Simulation summary

1. a Si vacancy near the interface of SiO2 on 4H-SiC(11-20), 3.8 Å into the 4H-SiC from interface 2, at a site bonded to 4 C: HISS (remark: one site in one model; one charge is only metastable; the same calculation in HSE06 missed its lab check) Et − Ev (-3/-4), 4H-SiC 3.87 eV